When NO27STa7Zn8 (P1, #1) is calculated with r2SCANh, the volume is 12.4 Å³/atom.